| compound | space group | functional | formation energy [eV per atom] |
|---|---|---|---|
| AgY4Te3 | Cmmm, #65 | r2SCAN+rVV10 | -1.23 |
| Al8TiSc3 | R3m, #160 | r²SCAN | -0.48 |
| GaCaAs | Pnma, #62 | r²SCAN | -0.93 |
| MoTi2Ge2 | P4/mbm, #127 | r²SCAN | -0.59 |
| Cm2(CN2)3 | C2/m, #12 | r²SCAN | -0.82 |
| Be2RbP3O10 | C2/c, #15 | r²SCAN | -2.62 |
| SrPdGe2Si | I4mm | r²SCAN | -0.55 |
| GaCoSm3S7 | P6_3, #173 | r²SCAN | -1.76 |
| La5CS4 | I4/m, #87 | r²SCAN | -2.00 |
| C12H10HgSe2 | P2_1/c, #14 | r2SCAN+rVV10 | 0.03 |
| MgSi | P2_1/m, #11 | r²SCAN | -0.02 |
| AmFeMnBiO6 | P2_1, #4 | r2SCAN+U | -2.07 |
| Ce2CaRb2S6 | C2/m, #12 | r2SCAN+rVV10 | -1.99 |
| HfU3Rb2O12 | R-3m, #166 | r²SCAN | -3.19 |
| AlPdIrTi | F-43m, #216 | r²SCAN | -0.91 |
| Na2BeGeTe4 | I-4 | r2SCAN+rVV10 | -0.55 |